Crystal  Space group  Case  Theory  Remark  Result
tetragonal Li5CuNb2S8  No. 115  far configuration  DFT (LDA)  doubtful: it includes the strain energy of another functional's geometry  pair interaction energy (negative = attractive) 0.112 eV
orthorhombic ZrTiSi2  No. 31  -  DFT-PBEsol  -  N(E) within ~0.2 eV of E_F 0.294 states/eV per atom
tetragonal Na2BrCl  No. 123  -  DFT-PBE  -  mean clamped-ion dielectric constant 2.655; directionally averaged long-wavelength refractive index 1.629; optical anisotropy Δn (n_e − n_o) -0.003
CdI2-type iron(II) bromide  -  2D sheet, number of layers: 4  rev-vdW-DF2  -  electron work function 5.42 eV